Compound; System; Theory; Remark; Reaction energy with the products still adsorbed, referenced to the separated reactants [eV]; Reaction energy from the separated reactants to the separated products [eV]
amorphous HfO2 with 6.7 OH per 100 Å² of surface; "reaction [C4H9S]* + ZrCp(NMe2)3 → NMe2* + [C4H9S]Zr(C5H5)(NMe2)2 (ZrCp(NMe2)3 = (cyclopentadienyl)tris(dimethylamido)zirconium) at a full inhibitor layer of butanethiol (bound by BuSH + OH* → C4H9S* + H2O; 3.3 per nm²), 1.19 nm² supercell"; ωB97M-V//r2SCAN+rVV10; "not checked against measurements; one patch of a glass that a learned potential made"; -0.67; 0.25